Calculated properties

C vacancy near the SiO2/4H-SiC interface on the polar faces (model 3), C-terminated (000-1) 4H-SiC/SiO2 interface 2, site 5.8 Å from it on the 4H-SiC side, bonded to 4 Si by DFT-HSE06 (remark: one site in one model; a metastable level; this method missed its lab check) => vertical level above valence band of 4H-SiC (charge 0 to -1) 3.33 eV, relaxation energy after the vertical transition (charge 0 to -1) 0.50 eV, vertical level above valence band of 4H-SiC (charge -1 to 0) 2.14 eV, relaxation energy after the vertical transition (charge -1 to 0) 0.69 eV, mass-weighted displacement ΔQ between the charge states (0/-1) 2.2 amu^½ Å